First-principles data

DFT-r2SCAN run on amorphous InGaZnO4, O atom (bonded to 1 In, 1 Ga and 2 Zn; 3.56 Å from the defect) at an O vacancy holding one H (charge -1; as H on metal; the missing O was bonded to 3 In; nearest metals In at 1.9 Å, In at 2.0 Å, In at 2.2 Å, Zn at 3.0 Å and In at 3.1 Å) (remark: not checked against measurements; a learned potential made the glass; it may ionize in a larger cell; metals trap two of the electrons, and in HSE06 such forms are almost never as stable as charge +1; without the cell's charged background, about 0.2 eV higher per unit of positive charge; with the core hole its sign may differ) finished: initial-state ΔBE(O 1s) vs. the O mean in the defect-free film = 0.45 eV, initial-state contribution to the O 1s binding energy shift, referenced to the same atom with no defect present = -0.45 eV